Computed values

Task: estimate the r²SCAN+rVV10 result for Ca2HgSn [Fm-3m].
Answer: bulk modulus 42 GPa

Task: estimate the DFT (r2SCAN) result for TaFeRuAl [F-43m].
Answer: bulk modulus 247 GPa

Q: What does DFT (r2SCAN) give for Gd2O3 (gadolinium(III) oxide) [P63mc]?
A: The bulk modulus is 128 GPa.
Measurements on Gd2O3 (cubic C-type, Ia-3) find a bulk modulus of 118 GPa (Birch-Murnaghan fit with free pressure derivative 13.9, uncertainty 21 GPa, high-pressure XRD).

Task: estimate the r²SCAN+rVV10 result for GaWO3(OH)3 [P63].
Answer: bulk modulus 58 GPa

Q: What does DFT (r2SCAN) give for Sc9Co4Ga3 [P4/mmm]?
A: The bulk modulus is 83 GPa.

Task: estimate the DFT (PBEsol) result for Ba2TiO4 [P21/c].
Answer: bulk modulus 71 GPa

Task: estimate the r²SCAN+U result for Mg2Mo3O8 [P63mc].
Answer: bulk modulus 179 GPa

Task: estimate the DFT (r2SCAN) result for L12 ZrRh3.
Answer: bulk modulus 230 GPa

Task: estimate the DFT (r2SCAN) result for YbNiSn [Pnma].
Answer: bulk modulus 83 GPa

Q: What does DFT (r2SCAN) give for Ba2Si3O8 (dibarium trisilicate) [P21]?
A: The bulk modulus is 63 GPa.

Q: What does DFT (r2SCAN) give for Na8GdGa5Ge6O24(BH4)2 [P-4]?
A: The bulk modulus is 47 GPa.

Q: What does DFT (r2SCAN) give for BaCuSi [P213]?
A: The bulk modulus is 55 GPa.

Q: What does DFT (PBEsol) give for Cu6Ga2Al [P-62m]?
A: The bulk modulus is 141 GPa.

Q: What does DFT (r2SCAN) give for GdLuO3 [Pnma]?
A: The bulk modulus is 160 GPa.

Task: estimate the r²SCAN+rVV10 result for Sn (tin) [P6/mmm].
Answer: bulk modulus 57 GPa
Experiment gives Sn (tetragonal, I41/amd) a bulk modulus of 55.4 GPa (298 K).

Q: What does DFT (r2SCAN) give for BeZrTa2N4 [P2/m]?
A: The bulk modulus is 253 GPa.